Calculated properties

Formula; System; Functional; Result
gaseous Ni(vtms)(CO)3; name: tricarbonyl(vinyltrimethylsilane)nickel; ωB97M-V//ωB97X-D3(BJ); "Ni 3d contribution to the orbital from which the electron is removed in vertical ionisation 76 %; C 2p contribution to the orbital from which the electron is removed in vertical ionisation 9 %; C 2s contribution to the orbital from which the electron is removed in vertical ionisation 6 %; O 2p contribution to the orbital from which the electron is removed in vertical ionisation 4 %; ionized-orbital character not attributable to occupied free-atom shells (vertical ionization) 5 %; r_rms (ionized orbital, vertical ionization) 1.2 Å"
gaseous Ni(Me-amd)2; name: bis(N,N'-dimethylacetamidinato)nickel; ωB97M-V//ωB97X-D3(BJ); "Ni 3d contribution to the orbital from which the electron is removed in vertical ionisation 68 %; N 2p contribution to the orbital from which the electron is removed in vertical ionisation 27 %; r_rms (ionized orbital, vertical ionization) 1.5 Å"